Calculated properties

formula & symmetry & system & theory & remark & result & measured \\
\hline
NiSbSe & P2_13, #198 & r2SCAN lattice parameters and atomic positions & LAK + Boltzmann transport with a constant mean free path & the same calculation in r2SCAN missed its lab check; the mean Hall coefficient's sign depends on the scattering that is assumed & weak-field ordinary Hall coefficient at 295 K 3.61 ×10⁻¹⁰ m³/C & - \\
gas-phase dissociation NMe2Pr → nPr + NMe2 & - & parent molecule: N,N-dimethylpropylamine & CCSD(T)//ωB97X-D3(BJ) & not checked against measurements & bond dissociation energy D_0 3.33 eV & - \\
the gas-phase reaction Ag(hfac)(vtms) → Ag(hfac) + SiMe3(vinyl) & - & hfac: hexafluoroacetylacetonato, vtms: vinyltrimethylsilane & PBE0-D3(BJ) & - & shortest Ag–C bond distance to the departing ligand in the reactant 2.209 Å; longest Ag-C bond length to the leaving ligand in the reactant 2.212 Å; overall Wiberg-Mayer bond order between the leaving ligand and the rest of the complex 0.61; Bader charge of the leaving ligand in the reactant 0.11 e; ΔE_elec for dissociation into unrelaxed fragments 156 kJ/mol & - \\
B2 ZrRu & Pm-3m & - & r²SCAN & - & length of lattice vector a 3.259 Å & a = 3.25 Å (CsCl type) \\
Nb & Im-3m, #229 & coherent twin boundary on (112), after lateral sliding from ideal registry, at −3% strain along the plane normal, accounting for work done against the constant load & r²SCAN & rough & excess volume per unit fault area, ΔV/A 0.04 Å & - \\
amorphous Si3N4 with 4.3 NH2 and 4.3 NH per nm² & - & reaction N-H* + Ru(cymene)(chd) → N-Ru(chd)(cymene·H)* (Ru(cymene)(chd) = (1,3-cyclohexadiene)(p-cymene)ruthenium), 1.16 nm² cell & HSE06-D3(BJ)//r²SCAN+rVV10 & not checked against measurements; its edge-sharing tetrahedra may be unusually reactive; one patch of a glass that a learned potential made; the slab has a lower form & reaction energy from the separated reactants to the adsorbed products 0.32 eV & - \\
*CH3C(C)CH2 → *CH2CC + *CH3 on β-Mo2N(001) (Mo/N-terminated) & - & - & rev-vdW-DF2 & - & r‡(C–C), breaking bond 2.06 Å; ν‡ (magnitude of the imaginary frequency, fixed slab) 394 cm-1; net atomic Bader charges summed over the adsorbate in the transition state -1.29 e; ΔE_ZPE‡ for the forward reaction -0.10 eV & - \\
4H-SiC & - & silicon-site gold, 4H polytype, neutral defect on the hexagonal Si site with 3 unpaired electrons, orientational average & PBEsol (partly with r²SCAN force constants) + T-matrix and Boltzmann transport & the same calculation in r2SCAN missed its lab check; leaves out scattering by the defect's spin or reorientation; from a small supercell, whose images affect the defect strongly & defect density required to reduce the lattice thermal conductivity by 10% at 300 K 1.8e+18 cm^-3; defect density required to reduce the lattice thermal conductivity by 50% at 300 K 3.3e+19 cm^-3 & - \\
the gas-phase dissociation BCl2(OEt) → BCl2 + OEt & - & - & B2GP-PLYP-D3(BJ)//ωB97X-D3(BJ) & not checked against measurements; a structure keeps a stray imaginary mode & bond dissociation energy D_0 5.81 eV & - \\
SiH3F–TiSi2(131) adsorption system (Strukturbericht C54 substrate, Si/Ti termination, Miller indices in the a < b < c setting) & - & - & optB88-vdW//rev-vdW-DF2 & the same calculation in rev-vdW-DF2 missed its lab check & Ead (negative = bound) -1.22 eV; formation energy (gas-phase references: HF, SiH4, H2) -2.38 eV & - \\
bare Au(111) & - & ordered monolayer of the phosphonic acid C12H27O3P (R-PO(OH)2 → RPO3H* + ½ H2, R = dodecyl) & BEEF-vdW on rev-vdW-DF2 geometries & not checked against measurements; without the herringbone reconstruction; a small difference, which magnifies errors & ΔE_rxn per additional molecule for a coverage change from 3.43 to 3.92 nm⁻² (exothermic if negative) -0.5 eV; ΔE_rxn per additional molecule for a coverage change from 3.92 to 4.58 nm⁻² (exothermic if negative) -0.3 eV & - \\
[B(OH)3-F]⁻ + OH⁻ reaction (B–F bond cleavage, aqueous) & - & 3 additional explicit water molecules, 1 M etchant, dissociative pathway & r²SCAN-D4/SMD//B3LYP-D4 & this method missed its lab check; the change with temperature is unreliable; continuum solvation is poor at so high a charge & log10(k_Eyring/s⁻¹) per bond at 80 °C with 1 mol/L etchant 4.4 & - \\
gaseous ZnEt2(PMe3) & - & name: diethyl(trimethylphosphine)zinc & B2GP-PLYP-D3(BJ)//ωB97X-D3(BJ) & not checked against measurements & vertical ionization energy 7.62 eV; adiabatic ionization energy 6.65 eV & - \\
interstitial H near the interface of HfO2/SiO2 on Si(110) & - & 2.7 Å into the amorphous SiO2 from interface 4, the lower (110) face of Si against SiO2, bonded to 1 O at charge +1, bonded to 1 H at charge -1, Fermi level at the VBM of Si, against H2 molecules & HISS & one site in one model; its depth differs with its charge; not checked against measurements & formation energy of the defect with charge q = +1 0.12 eV & - \\
gaseous IrF2Cl & - & name: chlorodifluoroiridium & ωB97M-V//ωB97X-D3(BJ) & not checked against measurements & vertical ionization energy 10.62 eV; electron affinity at the fixed neutral geometry 2.83 eV & - \\
bixbyite In2O3 & Ia-3 & Ge on In's site next to N on O's site, charge +3, spin 1/2, on the In site with 6 O at a mean 2.19 Å, about C1 symmetry, nucleus: N with 1 O at 1.35 Å and 1 Ge at 1.87 Å, part of the defect and with the most spin & DD-PBE0 on HSE06 geometries & - & ¹⁴N Fermi contact hyperfine constant 29.5 MHz; b(¹⁴N) in A∥ = a + 2b 36.1 MHz; Voronoi spin population of the atom 0.701 electrons & - \\